decomposition of chemisorbed or physisorbed CH2OH to surface-bound CHOH and H on N/Ti-terminated TiN(100); harmonic transition-state theory on r2SCAN+rVV10//rev-vdW-DF2 (remark: the same calculation in rev-vdW-DF2 missed its lab check on barriers); log₁₀ of the forward rate constant kf (s⁻¹) at 200 °C: -5.8; log₁₀ of the forward rate constant kf (s⁻¹) at 300 °C: -2.6; log₁₀ of the forward rate constant kf (s⁻¹) at 400 °C: -0.4; 300 °C reverse rate constant per site at unit coverages, log10(k/s⁻¹): 7.1